According to r2SCAN (VASP, free layers: 2, layers: 4, spin orbit: False), O/Ir/Ru/Ir(111) at +2% strain has an adsorption energy E<sub>ads</sub> of O at 1/4 monolayer of -1.77 eV and a perpendicular O vibrational frequency at 1/4 ML of 453 cm⁻¹.